MoO2Cl2 on the clean W-terminated WC(0001) surface (coverage 1.14 per nm², intact) was studied in r2SCAN+rVV10 (remark: partly dissociated, with a bond stretched by over 18%; at best metastable, as a reacted form is lower in r2SCAN+rVV10), where its minimum Mo-W distance between adsorbate Mo and surface W equals 2.69 angstrom, its minimum Cl-W distance between adsorbate Cl and surface W equals 2.55 angstrom, its minimum O-W distance between adsorbate O and surface W equals 2.00 angstrom, its largest change in d(Mo–O) from the free to the adsorbed molecule equals 0.394 angstrom and its largest change in d(Mo–Cl) from the free to the adsorbed molecule equals 0.123 angstrom.